Cs2LiLuCl6 (space group Fm-3m) by r2SCAN+rVV10 => electron density-of-states effective mass 3.0 m_e, effective density of states in the conduction band at 300 K 1.3e+20 cm^-3, CB1–CB2 separation 0.00 eV, hole effective mass 2.1 m_e, m*_DOS,h 8.1 m_e, effective valence band density of states (300 K) 5.7e+20 cm^-3
Tutton salt Rb₂Cu(SO₄)₂·6H₂O by r2SCAN meta-GGA => electron density-of-states effective mass 14 m_e, effective density of states in the conduction band at 300 K 1.3e+21 cm^-3, separation between the lowest conduction band and the next one of the same spin 0.00 eV, separation between the spin-up and spin-down conduction band minima 3.07 eV, m*_DOS,h 13 m_e, effective valence band density of states (300 K) 1.2e+21 cm^-3
LiPbGaF₆ (space group P312, #149) by r2SCAN meta-GGA => electron density-of-states effective mass 0.95 m_e, effective density of states in the conduction band at 300 K 2.3e+19 cm^-3, CB1–CB2 separation 1.17 eV, hole effective mass 1.2 m_e, m*_DOS,h 1.9 m_e, effective valence band density of states (300 K) 6.5e+19 cm^-3
LiAgHgI₄ (space group I4̄, #82) by r2SCAN+rVV10 => electron density-of-states effective mass 0.41 m_e, effective density of states in the conduction band at 300 K 6.7e+18 cm^-3, CB1–CB2 separation 2.01 eV, hole effective mass 1.2 m_e, m*_DOS,h 2.4 m_e, effective valence band density of states (300 K) 9.5e+19 cm^-3
Ti(SO₃)₂ (space group P2₁/c, #14) by r2SCAN+U => electron density-of-states effective mass 3.5 m_e, effective density of states in the conduction band at 300 K 1.7e+20 cm^-3, CB1–CB2 separation 0.00 eV, hole effective mass 1.6 m_e, m*_DOS,h 1.8 m_e, effective valence band density of states (300 K) 5.9e+19 cm^-3
K₂CuNbS₄ (space group Fddd, #70) by r2SCAN+rVV10 => electron density-of-states effective mass 1.9 m_e, effective density of states in the conduction band at 300 K 6.3e+19 cm^-3, CB1–CB2 separation 0.00 eV, hole effective mass 1.2 m_e, m*_DOS,h 2.0 m_e, effective valence band density of states (300 K) 7.1e+19 cm^-3
Cs₄U₂V₂O₁₃ (space group Pmmn, #59) by r2SCAN meta-GGA => electron density-of-states effective mass 23 m_e, effective density of states in the conduction band at 300 K 2.7e+21 cm^-3, CB1–CB2 separation 0.00 eV, hole effective mass 4.4 m_e, m*_DOS,h 4.0 m_e, effective valence band density of states (300 K) 2e+20 cm^-3
Tl₂CuSnS₄ (space group I4̄, #82) by r2SCAN+rVV10 => electron density-of-states effective mass 6.8 m_e, effective density of states in the conduction band at 300 K 4.4e+20 cm^-3, separation between the lowest conduction band and the next one of the same spin 1.71 eV, hole effective mass 1.4 m_e, m*_DOS,h 3.3 m_e, effective valence band density of states (300 K) 1.5e+20 cm^-3
Rb3AuO (space group P63/mmc) by r2SCAN+rVV10 => electron density-of-states effective mass 2.1 m_e, effective density of states in the conduction band at 300 K 7.7e+19 cm^-3, CB1–CB2 separation 0.12 eV, hole effective mass 6.5 m_e, m*_DOS,h 10 m_e, effective valence band density of states (300 K) 7.9e+20 cm^-3
InWO4Cl (space group C2/m) by r2SCAN meta-GGA => electron density-of-states effective mass 3.4 m_e, effective density of states in the conduction band at 300 K 1.6e+20 cm^-3, CB1–CB2 separation 0.37 eV, hole effective mass 5.8 m_e, m*_DOS,h 6.5 m_e, effective valence band density of states (300 K) 4.2e+20 cm^-3
PmBi₂PuO₈ (space group C2/m, #12) by r2SCAN meta-GGA => electron density-of-states effective mass 13 m_e, effective density of states in the conduction band at 300 K 1.2e+21 cm^-3, separation between the lowest conduction band and the next one of the same spin 0.00 eV, hole effective mass 1.6 m_e, m*_DOS,h 2.0 m_e, effective valence band density of states (300 K) 6.9e+19 cm^-3
Sr₂FeF₆ (space group P2₁/c, #14) by r2SCAN+U => electron density-of-states effective mass 27 m_e, effective density of states in the conduction band at 300 K 3.5e+21 cm^-3, separation between the lowest conduction band and the next one of the same spin 0.00 eV, separation between the spin-up and spin-down conduction band minima 0.26 eV, m*_DOS,h 26 m_e, effective valence band density of states (300 K) 3.3e+21 cm^-3